interstitial H near the GeO2/Ge(110) interface, on the a-GeO2 side, 1.8 Å from interface 2, bonds to O: 1 at charge +1, 1 at charge -1
functional: HISS
remark: one site in one model; shallow levels aren't counted; its depth differs with its charge
stable charge across the gap of Ge: 1 e